Calculated properties

[r²SCAN+rVV10] NiCo2Y3 in P4/mmm: E_f = -0.20 eV per atom
[GGA-PBEsol] MoTa4C4 in I4/m: E_f = -0.63 eV per atom